DFT results

Q: What does Stillinger-Weber (force field) give for Cd4S2SeTe (space group P-4m2, #115) (remark: without LO-TO splitting)?
A: The ω_max(Γ) is 366 1/cm.

Q: What does DFT (r2SCAN) give for V2SiO5 (space group I41/amd, #141) (under uniaxial strain of -3% in the [001] direction)?
A: The frequency of the lowest Γ-point optical mode (negative values denote imaginary frequencies) is 63.01 1/cm.